At the GGA-PBEsol level, hafnium zirconium oxide (Hf2Zr2O) (P-3m1, trigonal) shows a (ρλ)_c of 14.12 10⁻¹⁶ Ω m².
At the r²SCAN level, yttrium zirconium indium oxide (Y2ZrInO) (P4/mmm, tetragonal) shows a (ρλ)_c of 24.29 10⁻¹⁶ Ω m².
At the GGA-PBEsol level, nickel indium arsenide (NiInAs) (P4/nmm, tetragonal) shows a (ρλ)_c of 12.13 10⁻¹⁶ Ω m².
At the r²SCAN level, strontium calcium zinc silicide (SrCaZn2Si2) (P-3m1, trigonal) shows a (ρλ)_c of 135.3 10⁻¹⁶ Ω m².